Q: What does r²SCAN give for Mn2TiS4 (Cm)?
A: The mean phonon frequency is 201 cm-1, the Debye temperature of the mean phonon frequency is 385 K, the widest phonon gap is 0 cm-1, the zero point energy is 37.3 meV/atom and the isochoric specific heat at 298 K is 0.559 J/(g K).

Q: What does r2SCAN+rVV10 give for Ba₃SSe₂ (P-3m1, #164)?
A: The mean phonon frequency (Ba) is 88 cm-1, the mean phonon frequency (Se) is 111 cm-1 and the mean phonon frequency (S) is 171 cm-1.

Q: What does r²SCAN give for O₆PtRu₂ (P-3m1, #164)?
A: The mean phonon frequency is 413 cm-1, the Debye temperature of the mean phonon frequency is 792 K, the widest phonon gap is 42 cm-1, the zero point energy is 76.8 meV/atom and the isochoric specific heat at 298 K is 0.324 J/(g K).

Q: What does r2SCAN+U give for LaMnO₆Sb (P312, #149)?
A: The mean phonon frequency (La) is 117 cm-1, the mean phonon frequency (Mn) is 349 cm-1, the mean phonon frequency (Sb) is 239 cm-1 and the mean phonon frequency (O) is 451 cm-1.